Calculations on ordered Mg0.2Cd0.4Hg0.4S (space group R3m, rhombohedral) (4 GPa) with hybrid DFT (HSE06) yield a calculated band gap of 1.54 eV. Calculations on ordered Zr0.2Ti0.8S2 (space group P-3m1, trigonal) with rVV10 (remark: without LO-TO splitting) yield a top optical phonon of 367 cm⁻¹. Calculations on PbSbF5 (space group Cc, monoclinic) with vdW-DF-C09 yield a mean electron mass of 1.29 electron masses. With SOGGA, we obtain for Ag5PO4F2 (space group Amm2, orthorhombic) (uniaxial ε_[100] = +3%, ε_⊥ = 0) an energy relative to the unstrained cell of 4.457 meV/atom and a uniaxial stress, positive in tension of 3.888 GPa. With DFT (PBEsol), we obtain for IrCuO4 (space group Cmmm) (remark: doubtful) a volume of 10.2 Å³ per atom. With DFT (PBEsol), we obtain for ordered Zr2CuZn0.75Hg0.25 (space group Immm, orthorhombic) a density of 8.123 g/cm³, a mean distance to the nearest neighbour of 2.829 Å, a lattice constant a of 6.368 Å, a lattice constant b of 7.706 Å, a lattice constant c of 11.50 Å and a mean distance from the Cu site to its 12 nearest neighbours of 2.933 Å. With BLYP, we obtain for Ca2MgS3 (space group P-3m1) an elastic Debye temperature of 444.4 K. Calculations on GdCuO2 (space group P63/mmc, hexagonal) with DFT (PBEsol) yield a net moment of 1.75 μB per atom. With DFT (PBEsol), we obtain for Fe2Co3Pd4 (space group C2/m, monoclinic) a density of states within about 0.2 eV of the Fermi level of 0.926 states/eV per atom, a spin polarisation near the Fermi level of -70.56 % and a largest spin moment on one atom of 2.947 μB. Calculations on ordered BeZnS0.5Te1.5 (space group Pmm2, orthorhombic) (0.5 GPa) with DFT (r2SCAN) yield a volume of 23.1 Å³ per atom. Calculations on Al6Se5S (space group P3m1, trigonal) (1.5 GPa) with HSE06+D3 yield a calculated smallest direct gap of 3.140 eV and a hole mass (harmonic mean over directions) of 0.446 m_e. Calculations on TiCoCuZn (space group F-43m, cubic) with DFT (r2SCAN) yield a volume of 12.9 Å³ per atom.